Compound; Space group; Functional; Formation energy per atom [eV/atom]
monoclinic cobalt diphosphide (CoP₂); P2₁/c; DFT-PBEsol; -0.68
orthorhombic BaFe₂Se₃; Pnma; vdW-DF3-opt2; -0.87